{"compound": "tin carbide (SnC)", "space_group": "R3̄m", "system": "(112̄0)-oriented surface, 5.3 Å film", "method": "PET-MAD-S 1.6 (machine-learned potential)", "surface energy γ [J/m^2]": 0.60}
{"compound": "TaP", "space_group": "P21/m", "method": "GGA-PBEsol", "density of electronic states g(E) within roughly 0.4 eV on either side of the Fermi level [states/eV per atom]": 0.462}
{"compound": "ilmenite-type calcium stannate", "system": "Mo(Ca), 1 in 8", "method": "r²SCAN", "a [Å]": 5.523, "c-axis lattice parameter [Å]": 15.09, "average of the 6 shortest interatomic distances from the doping site [Å]": 2.185, "change in average atomic volume [%]": -0.650}
{"compound": "BaNd2CoO5", "space_group": "Immm", "system": "(100) surface, 3.7 Å film", "method": "r²SCAN", "valence band maximum below the vacuum level [eV]": 3.00}
{"compound": "La₂Pd₄As₃Te", "space_group": "P4̄m2", "method": "HSEsol", "density of electronic states g(E) within roughly 0.4 eV on either side of the Fermi level [states/eV per atom]": 0.364}
{"compound": "Ga₃Al₅N₇As", "space_group": "Cm", "system": "V(N)[0] (site 1 of 7), 32-atom cell", "method": "BLYP", "density of electronic states g(E) within roughly 0.4 eV on either side of the Fermi level [states/eV per atom]": 0.102}
{"compound": "Zn₃Se₂Te", "space_group": "Cc", "method": "HSE12", "theoretical Eg (direct) [eV]": 2.467, "hole effective mass (harmonic mean over directions) [m0]": 0.347}
{"compound": "yttrium scandium sulfide (YSc₂S₃)", "space_group": "P3̄m1", "method": "LDA", "density of electronic states g(E) within roughly 0.2 eV on either side of the Fermi level [states/eV per atom]": 0.484}
{"compound": "Sr₄SSe₃", "space_group": "P2/c", "system": "V(Sr)[0] (next to 1 S and 5 Se), 32-atom cell, from the pure elements", "method": "r²SCAN", "defect formation energy [eV]": 7.66}
{"compound": "rubidium tin indium chloride (RbSnInCl₆)", "space_group": "P312", "system": "(112̄0)-oriented surface, 3.5 Å film", "method": "PET-OMAD-S (machine-learned potential)", "surface energy γ [J/m^2]": 0.13}
{"compound": "Sn₂Ge₂Si₉C", "space_group": "Cm", "method": "LDA", "theoretical energy band gap [eV]": 0.00}
{"compound": "intermetallic TaAuAg (110) surface", "space_group": "P4/nmm", "system": "8.1 Å film", "method": "r²SCAN", "work function φ [eV]": 4.44}
{"compound": "intermetallic TiRh", "system": "film, in (001) orientation,, about 8 Å thick, with Au for the outermost Rh", "method": "r²SCAN", "net spin moment [μB per atom]": 0.10}
{"compound": "Al₂Si₂S₃O₃", "space_group": "P1", "method": "LDA", "formation enthalpy [eV per atom]": -1.91}
{"compound": "Ru5Pt3", "space_group": "Cmm2", "system": "neutral Ru vacancy (next to 5 Pt and 7 Ru), 32-atom cell", "method": "r²SCAN+D3(BJ)-ATM", "density of electronic states g(E) within roughly 0.4 eV on either side of the Fermi level [states/eV per atom]": 1.124}
{"compound": "K₃NbSeTe₃", "space_group": "R3m", "method": "PBEsol+DMFT", "largest local d moment surviving at long times in the paramagnet [μB]": 0.000, "largest unscreened (instantaneous) d-shell local moment [μB]": 1.689}
{"compound": "zirconium manganese phosphide (ZrMn₂P₂)", "space_group": "I4/mmm", "method": "GGA-PBEsol", "a [Å]": 3.796, "c-axis lattice parameter [Å]": 8.999, "calculated density [g/cm³]": 6.737, "average nearest-neighbour interatomic distance [Å]": 2.336, "smallest interatomic separation [Å]": 2.189}
{"compound": "Hf2Zr3Sb3", "space_group": "P63/mcm", "system": "neutral Sb interstitial, 32-atom cell, from the pure elements", "method": "GGA-PBEsol", "defect formation energy [eV]": -1.32}
{"compound": "Pu2O2S", "space_group": "P-3m1", "system": "(11-20) surface, 7.6 Å film", "method": "GGA-PBEsol", "remark": "doubtful: the result may have an error that comes from the set-up or the analysis", "largest on-site spin moment [μB]": 4.132}
{"compound": "intermetallic Mg₃RhPt₂In₃", "space_group": "P6̄2m", "method": "GGA-PBEsol", "lowest zone-center optical phonon frequency (negative if imaginary) [cm⁻¹]": 63.68}
{"compound": "Zr2RhAu6", "space_group": "C2/m", "system": "(010) surface, 7.7 Å film", "method": "HSE", "work function φ [eV]": 4.44}
{"compound": "intermetallic NiAgCu₂In₈", "space_group": "C222", "system": "Li(Cu) (next to 8 In and 2 Ni), 1 in 6", "method": "r²SCAN+rVV10", "substitution energy E_sub [eV]": -0.30}
{"compound": "BeZnSi₂As₄", "space_group": "I4̄", "system": "In(Zn), 1 in 4", "method": "HSE", "remark": "doubtful: it includes the strain energy of another functional's geometry", "substitution energy E_sub [eV]": 1.57}
{"compound": "intermetallic Sc₃Pd₂Ni", "space_group": "P4/mmm", "system": "Oᵢ[0], 24-atom cell, from the pure elements", "method": "r²SCAN", "defect formation energy [eV]": -3.26}